Simulation summary

With r2SCAN meta-GGA, we obtain for one added water molecule (whole or as two hydroxyls) in amorphous In-Ga oxide (In:Ga = 1:2) (charge 0, as two hydroxyls, with O bonded to Ga at 1.92 Å, Ga at 2.12 Å, In at 2.48 Å, and O bonded to Ga at 1.98 Å, Ga at 1.98 Å) (remark: a learned potential made the glass) a highest harmonic frequency from a partial Hessian of the defect atoms only of 3732 1/cm and a Bader charge averaged over those O atoms of -1.29 e.
With rev-vdW-DF2, we obtain for In (single atom) / free-standing pristine 1L 1H-TaS2 (adsorption site, 48-atom periodic sheet) an E_vac − EF on the atom's side of 5.40 eV.
With LAK + Landauer transport, we obtain for Cu at the [1-10]-tilt Σ11 (113) symmetric grain boundary in fcc Rh (Rh-site substitution, solute areal density 8.35 nm⁻²) (remark: the same calculation in r2SCAN missed its lab check on pure metals' clean boundaries; may not be converged) an impurity-induced excess boundary resistance (resistance × area) of 0.196 fΩ m², a RA of 0.382 fΩ m², a R̄ of 47.7 % and a Landauer conductance per unit cross-sectional area of 1.247 ×10¹⁵ S/m².
Calculations on gaseous tBuNHNH2 (name: tert-butylhydrazine) with ωB97M-V//ωB97X-D3(BJ) yield a vertical IE of 8.93 eV and an IE_ad of 7.20 eV.
With ωB97M-V//ωB97X-D3(BJ), we obtain for removal of one neutral iodine atom from gaseous MoCl2I⁻ to leave MoCl2⁻ (remark: not checked against measurements) an E_diss at 0 K of 2.88 eV.
With r2SCAN meta-GGA, we obtain for Cl-adsorbed IrAl(110) surface in the CsCl structure, 1 Cl atom per cell (cell cross-section parallel to the surface: 101 Å²) (remark: not checked against measurements; a wider cell would probably scatter more) a fraction of reflected electrons with conserved in-plane wavevector of 0.94 and an interband reflection probability of electrons of 0.05.
Calculations on gaseous GeI with PBE0-D3(BJ) (remark: spin-orbit coupling is treated only roughly) yield a molecular dipole of 1.37 D, a highest occupied molecular orbital (HOMO) energy of -5.20 eV, a calculated ε_LUMO − ε_HOMO of 1.95 eV, a ZPE correction to the electronic energy of 1.5 kJ/mol, a standard entropy S° at 298 K of 265 J/(mol K) and a harmonic vibrational frequency of the most intense IR band of 243 1/cm.
With r2SCAN+rVV10, we obtain for one H2O molecule in methyl-terminated OSG (SiCOH) with Me/Si ≈ 0.33 (Si30C10O55H30 cell) (at the bottleneck in one periodic cell, closest contact 1.84 Å between H of the gas and O of the glass, opening centred 1.13 Å from the nearest atom of the undisturbed structure) (remark: the glass is a bond-switching model) a hop length of 4.6 Å, a maximum net displacement of a glass atom in the jump over the barrier of 0.6 Å, a saddle-point energy of that single hop relative to its higher-energy endpoint (lower-precision settings) of 0.38 eV and a single-hop migration barrier from the deeper site (coarser settings) of 0.44 eV.
With r2SCAN+rVV10, we obtain for a single Ta adatom on Co(0001) (unreacted with the surface) (remark: this method missed its lab check) an adsorption energy relative to the isolated gas-phase atom (positive = exothermic) of 6.57 eV.
With HSE06 hybrid DFT, we obtain for a doubly H-occupied O vacancy in amorphous indium gallium zinc oxide (In:Ga:Zn = 1:3:2) (remark: a learned potential made the glass; not checked against measurements) a standard deviation among sites of the lowest barrier to a single H jump between cations, q = 0 of 0.33 eV, a standard deviation across sites of the lowest single-step barrier for H2 formation from two metal-bound H atoms in charge state 0 of 0.17 eV and a standard deviation over sites of the lowest single-jump migration barrier (two metal–H to one metal–H plus OH, charge 0) of 0.55 eV.
With r2SCAN meta-GGA, we obtain for Ga migration by the vacancy mechanism in NiAl in Pm-3m (on Ni's site, paired with a vacancy of Ni) a Q_Bader(Ga), lowest-energy state of -1.21 e, a m_Ga, lowest-energy state of 0.0 μB, a defect relaxation volume in the ground state of 3.3 Å^3, a shortest Ga–Al interatomic distance in the most stable configuration of 2.56 Å and a shortest Ga–Ni interatomic distance in the most stable configuration of 2.78 Å.
Calculations on the reaction Ru(tmm)(CO)3 → Ru(tmm)(CO)2* + CO (Ru(tmm)(CO)3 = tricarbonyl(trimethylenemethane)ruthenium) at a full inhibitor layer of bis(dimethylamino)dimethylsilane (bound by SiMe2(NMe2)2 + H* → SiC4H12N* + C2H7N; 1.4 per nm²), less one molecule per cell, on OH-covered Cu2O(100) (5.6 bridging OH per nm²), a model for native Cu oxide (at a gas pressure of 10 Pa, in a 1.43 nm² simulation cell) with transition-state theory on rev-vdW-DF2//r2SCAN+rVV10 (remark: not checked against measurements; an unconfirmed saddle; with estimated vibrations) yield a log₁₀ of the net reaction rate per surface site (s⁻¹) at 150 °C, side reactions ignored of -10.4, a log₁₀ of the net reaction rate per surface site (s⁻¹) at 250 °C, side reactions ignored of -8.5 and a log₁₀ of the net reaction rate per surface site (s⁻¹) at 350 °C, side reactions ignored of -7.3.
With scalar-relativistic r2SCAN, we obtain for an isolated pair of neutral Se and Bi atoms (lowest electronic state found, spin-unrestricted) a total spin squared ⟨S²⟩ at an interatomic distance of 0.8 Å of 0.78, a total spin squared ⟨S²⟩ at an interatomic distance of 0.9 Å of 0.77, a total spin squared ⟨S²⟩ at an interatomic distance of 1 Å of 0.76, a total spin squared ⟨S²⟩ at an interatomic distance of 1.1 Å of 0.76, a total spin squared ⟨S²⟩ at an interatomic distance of 1.2 Å of 0.76 and a total spin squared ⟨S²⟩ at an interatomic distance of 1.3 Å of 0.76.
Calculations on N in place of O at the 180° domain wall on (010) in polar orthorhombic (Pca21) HfO2 (with the tetragonal pattern kept and the polar layers in register, at -1% biaxial strain across the polar axis, charge -1, defect at (0.25, 0.75, 0.25) of the non-polar parent's cell, 3-fold O site, one defect per 53 Å² of wall) with r2SCAN+rVV10 (remark: not checked against measurements; the wall slides freely from some places; the wall is held partway through a step, so it depends on the defects' spacing; uncorrected for its images' field, which can attract the wall) yield an E_bind (defect–wall, positive when attractive) of 0.254 eV.
With ωB97M(2)//PBE0-D3(BJ), we obtain for the gas-phase reaction Ba(NEtMe)2 → BaH(NEtMe) + MeN=CHMe (remark: not checked against measurements; the saddle lies below the separated products) a HTS − H_reactants at 298 K, single step of 91.2 kJ/mol.
With r2SCAN+rVV10, we obtain for anatase TiO2 co-doped with 1 V on Ti and 1 N on O sites per 8 formula units (energetically most favorable arrangement found, stress-free monoclinic cell (Cm)) (remark: not checked against measurements) a mean bond distance around Ti of 1.945 Å, a minimum bond length around Ti of 1.829 Å, an ECoN(Ti) of 5.9, a maximum displacement of titanium atoms from their ideal sites of 0.14 Å, a mean bond distance around V of 1.824 Å and a minimum bond length around V of 1.645 Å.
Calculations on the WO⁺ + Br + 2e⁻ channel in electron ionization of gaseous WOBr with ωB97M-V//ωB97X-D3(BJ) (remark: not checked against measurements) yield a thermochemical threshold at 0 K of 11.78 eV.
With transition-state theory on optB88-vdW//r2SCAN+rVV10, we obtain for the reaction RuO4 → RuO3* + O* at a full inhibitor layer of methanethiol (bound by MeSH → CH3S* + ½ H2; 6.3 per nm²) on bare Ru(0001) (1.57 nm² cell, gas at 10 Pa) (remark: not checked against measurements; an unconfirmed saddle; other bonds change too; the inhibitors move aside, over an unknown barrier; with estimated vibrations) a log10 of the back-reaction rate constant in s⁻¹ at 250 °C of 7.3 and a log10 of the reaction probability at 250 °C of 0.0.
Calculations on an O atom (bonded to 2 In, 1 Ga and 1 Zn at 1.90 to 2.27 Å) (the lower in coupling of 2 such) in InGaZnO4 (amorphous, quench rate = 3 K/ps) (pristine, quenched model 8) with r2SCAN with semicore states (remark: such values missed their lab check; a learned potential made the glass) yield a C_Q(¹⁷O) of -3.81 MHz.
With TASK on r2SCAN geometries, we obtain for Al-substituted 3C-SiC (F-43m) at a doping level of 1.5×10²¹ atoms/cm³ (3.12% of C lattice positions) (regularly spaced neutral dopants, constrained to the pristine r2SCAN cell, no SO coupling) (remark: not checked against measurements; the valence band edge is ill-defined) a calculated mean energy of the lowest minority-spin impurity band in the gap (above the valence band edge) of 1.11 eV, a calculated bottom of the lowest minority-spin impurity band in the gap (above the valence band edge) of 0.96 eV, a calculated top of the lowest minority-spin impurity band in the gap (above the valence band edge) of 1.61 eV, a lowest in-gap impurity-band occupancy (minority spin) of 96 %, a share on Al of the lowest minority-spin impurity band in the gap of 20 % and a lowest minority-spin in-gap IB weight on Al's neighbors of 33 %.
With r2SCAN meta-GGA, we obtain for a N atom occupying an O lattice site (N_{O}) in hafnium zirconate (HfZrO4) in P2_1, monoclinic (ordered alloy structure, 2a position with a local environment of 2 Zr, 1 Hf and 1 O, site–neighbour distances averaging 2.21 Å) a QTAIM charge of the N atom with the defect in the -1 charge state of -1.67 e.
With r2SCAN meta-GGA, we obtain for the 7 non-hydroxyl O atoms (those within 4 Å of the defect) at interstitial H (charge -1; as a hydroxyl; nearest metals Zn at 2.2 Å, In at 2.5 Å, In at 2.6 Å, Ga at 2.7 Å and Zn at 2.7 Å) in amorphous In-Ga-Zn-O (In:Ga:Zn = 2:2:1) (remark: not checked against measurements; a learned potential made the glass; metals trap two of the electrons, and in HSE06 such forms are almost never as stable as charge +1; includes a lasting rearrangement of the glass; without the cell's charged background, about 0.2 eV higher per unit of positive charge) a mean O 1s ΔBE (initial state, same atoms, defective minus defect-free) of 0.17 eV.
Calculations on the reaction AlCpI2* → AlI2* + (Cp)* on Al/Sc-terminated Al3Sc(111) with RPBE//rev-vdW-DF2 yield a transition-state energy relative to the adsorbed reactant of 0.15 eV and an Ea,app (from the gas-phase reactant) of -0.74 eV.
With ωB97M-V//ωB97X-D3(BJ), we obtain for removal of one neutral OH fragment from the free TaO(OH)3⁻ ion to leave TaO(OH)2⁻ (remark: not checked against measurements; the ion is at best metastable) an E_diss at 0 K of 4.10 eV.